First-principles data

Crystal; Symmetry; System; Theory; Remark; Result
uncharged 180° domain wall in a CuInP2S6-type monolayer of CuInP2Se6; -; started between two rows of mobile ions, two walls per 2 cells; LDA; "not checked against measurements; the wall may be at a saddle, and functionals differ widely"; "σDW (negative if stripe domains are more stable) 3.56 meV/Å; maximum polar displacement between domain walls normalized to the single-domain value 0.98"
MoBr4(ads) on Mo3Si(110) with Si termination; -; -; detailed balance with unit sticking on r²SCAN+rVV10//rev-vdW-DF2; the same calculation in rev-vdW-DF2 missed its lab check on binding energies; "log₁₀ of the desorption rate coefficient in s⁻¹ at 200 °C -16.0; log₁₀ of the desorption rate coefficient in s⁻¹ at 300 °C -10.0; log₁₀ of the desorption rate coefficient in s⁻¹ at 400 °C -5.8"
hydroxylated wurtzite ZnO(0001), with 5.6 bridging OH per nm²; -; reaction OH* + aniline → NHPh* + H2O (surface group's replacement), 1.08 nm² cell; transition-state theory on rev-vdW-DF2//r²SCAN+rVV10; "not checked against measurements; a more strongly bound state lies off this path; the polar slab has an unscreened field; the product isn't quite the equation's; the products lie above the transition state"; "log10 of the rate constant in s⁻¹ from the adsorbed state at 100 °C 9.1; log10 of the rate constant in s⁻¹ from the adsorbed state at 200 °C 9.7; log10 of the rate constant in s⁻¹ from the adsorbed state at 300 °C 10.2; log10 of the rate constant in s⁻¹ from the adsorbed state at 400 °C 10.5"
the gas-phase reaction GeH3(SMe) → GeH2 + MeSH; -; -; transition-state theory on ωB97M(2)//PBE0-D3(BJ); not checked against measurements; "log10 of the high-pressure-limit unimolecular rate constant k∞ in s⁻¹ at 200 °C -9.6; log10 of the high-pressure-limit unimolecular rate constant k∞ in s⁻¹ at 300 °C -5.5; log10 of the high-pressure-limit unimolecular rate constant k∞ in s⁻¹ at 400 °C -2.7"
CH(SiI)CHCHCHCH ring adsorbed on the silicon-terminated (210) face of TiSi (axes ordered b < c < a); -; -; rev-vdW-DF2; -; "Bader net charge Q_ads -0.51 e; work function shift on adsorption at 1 adsorbate per 0.97 nm² -0.32 eV; highest unscaled harmonic adsorbate frequency ω_max 3135 1/cm"
an isolated pair of neutral Sb and Cs atoms; -; lowest electronic state found; scalar-relativistic r²SCAN; -; "gap from the lowest to the next electron configuration found with the atoms 0.35 Å apart 0.66 eV; gap from the lowest to the next electron configuration found with the atoms 0.4 Å apart 0.74 eV; gap from the lowest to the next electron configuration found with the atoms 0.7 Å apart 0.79 eV; gap from the lowest to the next electron configuration found with the atoms 0.8 Å apart 0.51 eV; gap from the lowest to the next electron configuration found with the atoms 0.9 Å apart 0.14 eV; gap from the lowest to the next electron configuration found with the atoms 2.4 Å apart 0.63 eV"
Mo; Im-3m; glide by [001] on the (100) slip plane; PBEsol on r²SCAN geometries; not checked against measurements; γ_usf with in-plane atomic positions held fixed and relaxation along the plane normal 2961 mJ/m²
PtSi; Pnma; Si lattice sites left vacant at random, 6.0 defects per 100 lattice sites, i.e. 12% of the Si sublattice, static lattice, directionally averaged; LDA + Kubo-Greenwood on PBEsol geometries; "not checked against measurements; the perfect host distorts too; part may come from the host's own distortion; a cell changed shape, which a film might not allow"; "residual resistivity ρ0 115 μΩ cm; ratio of residual resistivity ρ0 to defect content 19 μΩ cm per % of sites"
alpha-quartz SiO2; P3_221; Va_O–Al_Si center, charge +1, atom: O with 3 Si at 1.77 to 1.82 Å, 1.8 Å from the defect; PBEsol ΔSCF on r²SCAN geometries; "such values missed their lab check; an unsure alignment"; change in oxygen 1s binding energy from its perfect-crystal value 2.91 eV
reaction Ir(cyclo[CCH2CH2CHCHCH2CH2CH])(Cp)* → Ir(Cp)* + cyclo[CCH2CH2CHCHCH2CH2CH]* on Ir(111); -; -; r²SCAN+rVV10//rev-vdW-DF2; this method puts whole depositions too far uphill; reaction energy at infinite separation of the adsorbed species 0.13 eV
β-Si3N4; -; Cr_Si, charge +1, spin 1/2, about Cs symmetry, nucleus: N with 3 Si at 1.72 to 1.74 Å, 3.38 Å from the atom with the most spin, mean of 2 alike; r²SCAN on HSE06 geometries; -; "¹⁴N nuclear quadrupole coupling constant -2.10 MHz; integrated spin magnetization in the atom's Voronoi volume -0.011 electrons"
clean NiSi(010) surface (indexed in Pnma with b as the shortest axis); -; "surface Si atom (bonded to 4 Ni and Si, and to O of the adsorbate; level with the adsorbate-free surface's top heavy atom) beside intact adsorbed H2O, areal coverage of 0.89 per square nanometer"; r²SCAN+rVV10; "the thin slab distorts; the surface is metastable, as it has a lower form"; "smallest bonded Si–Ni distance 2.23 Å; maximum Si–Ni bond length 2.41 Å; r(Si-Si) 2.44 Å; d(Si–O_ads) 1.90 Å"
aqueous half-reaction [Cu(CHN4)(H2O)4]⁺ + e⁻ ⇌ [Cu(CHN4)(H2O)2] + 2 H2O; -; ligand, in any protonation state: tetrazolate; PBE0-D3(BJ)/SMD//B3LYP-D4 with 12 explicit outer waters; the method's mean absolute error on like measurements is 0.19 V; standard reduction potential on the SHE scale 0.31 V
C vacancy near the interface of SiO2 on the (0001) and (000-1) faces of 4H-SiC; -; distance 5.8 Å into the 4H-SiC layer from interface 2, 4H-SiC C-face (000-1) / SiO2, site with 4 bonds to Si; TASK; "one site in one model; the same calculation in HSE06 missed its lab check"; "thermodynamic charge-state transition energy (+2/+1) measured from the valence band top of 4H-SiC 1.34 eV; thermodynamic charge-state transition energy (+1/0) measured from the valence band top of 4H-SiC 1.47 eV; thermodynamic charge-state transition energy (0/-2) measured from the valence band top of 4H-SiC 2.35 eV"
amorphous InGaZnO4 cooled from the melt at 270 K/ps; -; "O atom (bonded to 3 In; 2.76 Å from the defect) at an O vacancy holding one H (charge -1; as H on metal; the missing O was bonded to 2 In and 2 Zn; nearest metals Zn at 1.8 Å, In at 2.1 Å, Zn at 2.1 Å, In at 2.4 Å and Ga at 3.3 Å)"; r²SCAN; "not checked against measurements; a learned potential made the glass; it may ionize in a larger cell; metals trap two of the electrons, and in HSE06 such forms are almost never as stable as charge +1; without the cell's charged background, about 0.2 eV higher per unit of positive charge; with the core hole its sign may differ"; "initial-state O 1s core-level shift (CLS) from the mean O binding energy in the defect-free film -0.43 eV; initial-state O 1s core-level binding energy shift relative to the same atom in the defect-free structure 0.17 eV"
NH3 adsorbed on bare Ge(100), with buckled dimers (p(2×2)); -; coverage 0.78 per nm², intact; ωB97M-V//r²SCAN+rVV10; the same calculation in r2SCAN+rVV10 missed its lab check; adsorption energy (negative if bound) -1.27 eV
SiMe2(NMe2)2 adsorbed on bare monoclinic HfO2(-111); -; molecular adsorption, coverage 0.76 nm⁻²; HSE06-D3//r²SCAN+rVV10; "not checked against measurements; at best metastable, as a reacted form is lower in r2SCAN+rVV10"; adsorption energy (negative if bound) -1.91 eV
CClBr2 + F⁺ + 2e⁻ channel in the electron ionization of gas-phase CFClBr2; -; -; B2GP-PLYP-D3(BJ)//ωB97X-D3(BJ); this method's mean absolute error is over its lab check's limit; thermochemical onset at 0 K 21.71 eV
amorphous 2:1:3 indium-gallium-zinc oxide; -; Ga atom (bonded to 5 O at 1.82 to 2.15 Å), defect-free quenched configuration #2; LAK on r²SCAN geometries; "such values missed their lab check; a learned potential made the glass"; ⁷¹Ga quadrupole coupling constant (C_Q) -30.6 MHz
cubic BAs; F-43m; interstitial W; r²SCAN with HSE06 band edges; a lower state may be missing; "zero-phonon line energy E_ZPL for capture of an electron by the defect with charge +1 1.13 eV; Franck–Condon shift for electron capture at charge +1 0.15 eV; avg. phonon energy (e⁻ capture at q = +1) 39 meV; lower limit of the Huang-Rhys parameter for electron capture at q = +1 3.8; classical barrier height Eb for radiationless electron capture at defect charge +1 1.65 eV; PL band width W(300 K) for electron capture by the +1 state 0.22 eV"
rutile SnO2; -; Nb_Sn, charge state +1; r²SCAN; -; distance of the niobium atom from its nominal lattice position 0.00 Å
reaction MoH(CO)3(g) → MoH(CO)2(g) + CO(g); -; -; r²SCAN-D4//ωB97X-D3(BJ); not checked against measurements; bond dissociation energy at 0 K 1.73 eV
gaseous iPrOH; -; name: isopropanol; binary-encounter-Bethe (BEB) theory on Hartree-Fock orbitals with an ωB97M-V threshold; not checked against measurements; "100 eV total electron ionisation (EI) cross-section 9.57 Å²; 200 eV total electron ionisation (EI) cross-section 7.81 Å²; 500 eV total electron ionisation (EI) cross-section 4.67 Å²; 1000 eV total electron ionisation (EI) cross-section 2.85 Å²"
gas-phase ligand exchange Si(CH3)3(N(CH3)2) + SiH2Cl2 → SiCl(CH3)3 + SiH2ClN(CH3)2; -; -; PBE0-D3(BJ)//ωB97X-D3(BJ); not checked against measurements; enthalpy of activation at 298 K (singlet pathway, from separated reactants) 72.4 kJ mol⁻¹
wurtzite AlN with 16.7% Gd on the cation sublattice; -; stress-free, Al40Gd8N48 SQS supercell, one configuration, monodomain; r²SCAN+rVV10; not checked against measurements; "33 component of the piezoelectric stress tensor e 1.58 C m⁻²; 31 component of the piezoelectric stress tensor e -0.69 C m⁻²; 15 component of the piezoelectric stress tensor e -0.41 C m⁻²; clamped-film piezoelectric coefficient e31,f -1.29 C m⁻²"
second intermediate formed during Si–N scission of Si(NH2)3-NHSi(NH2)3 (Si3N4 cluster model) by aqueous H3PO4; -; "3 further explicit waters, etchant at 1 mol/L, associative path; at this point: adduct"; ωB97M-V/SMD//B3LYP-D4; -; "Si-N Wiberg bond order (bond to the leaving group) 0.41; IAO charge on the central Si atom 1.73 e; IAO-derived partial atomic charge on the N being displaced -0.94 e; Si-O WBO (newly formed bond) 0.65"
clean TiN(100); -; "RuO4 adsorbed on a full inhibitor layer of ethanethiol (bound by EtSH → C2H5S* + ½ H2; 5.0 per nm²), 1.78 nm² supercell"; optB88-vdW//r²SCAN+rVV10; "not checked against measurements; the adsorbed precursor is ionized, so this holds only at about one per cell"; adsorption energy of the intact molecule, negative when bound -0.74 eV
gas-phase dissociation La(iPr-fmd)2 → La(iPr-fmd) + iPr-fmd; -; iPr-fmd: N,N'-diisopropylformamidinato; ωB97M-V//ωB97X-D3(BJ); "not checked against measurements; a ground state's spin is unsure"; bond dissociation energy at 0 K 4.67 eV
CH3CCH(ads) on CoSi2(111) with Si termination; -; -; r²SCAN+rVV10//rev-vdW-DF2; the same calculation in rev-vdW-DF2 missed its lab check on binding energies; "ΔG_ads (harmonic approximation, 200 °C, 10 Pa) -1.31 eV; ΔG_ads (harmonic approximation, 300 °C, 10 Pa) -1.04 eV; ΔG_ads (harmonic approximation, 400 °C, 10 Pa) -0.76 eV"
H-terminated Si(001)-(2×1) under +3.0% biaxial strain; -; "reaction GeH4(g) + H* → GeH3* + H2(g) (exchange with a surface group; the two bonds swap partners) at a surface Si atom, 2.51 nm² surface cell"; transition-state theory on HSE06-D3(BJ)//r²SCAN+rVV10 with a CCSD(T) cluster correction; "not checked against measurements; a lower path may exist"; "log10(rate/s⁻¹) per free site from the gas at 1 Torr, 400 °C -16.7; log10(rate/s⁻¹) per free site from the gas at 1 Torr, 600 °C -11.9; log10(rate/s⁻¹) per free site from the gas at 1 Torr, 800 °C -8.8; log10(rate/s⁻¹) per free site from the gas at 1 Torr, 1000 °C -6.7; log10 of the rate constant in s⁻¹ from the adsorbed state at 400 °C -9.4; log10 of the rate constant in s⁻¹ from the adsorbed state at 600 °C -4.3"
two-layer InSe in parallel orientation (lower layer AbbA, upper layer BccB); -; stacking order: bottom → top, anions: uppercase, doping: symmetric dual gate, carrier temperature: 300 K, geometry: fixed; LDA; not checked against measurements; "layer-resolved carrier fraction (layer 1 from the bottom, ne = 0.3×10¹³ cm⁻²) 0.48; layer-resolved carrier fraction (layer 2 from the bottom, ne = 0.3×10¹³ cm⁻²) 0.52; layer-resolved carrier fraction (layer 1 from the bottom, ne = 1×10¹³ cm⁻²) 0.49; layer-resolved carrier fraction (layer 2 from the bottom, ne = 1×10¹³ cm⁻²) 0.51; layer-resolved carrier fraction (layer 1 from the bottom, ne = 3×10¹³ cm⁻²) 0.49; layer-resolved carrier fraction (layer 2 from the bottom, ne = 3×10¹³ cm⁻²) 0.51"
crystalline silicon (Fd-3m) with 7.7×10²⁰ cm⁻³ of arsenic impurities occupying 1.56% of the lattice sites; -; periodically repeated neutral dopants, lattice constants fixed at the undoped r2SCAN values, no SOC; HSE06 on r²SCAN geometries; not checked against measurements; "free-electron count per dopant 1; calculated band gap Eg of the undoped host 1.142 eV"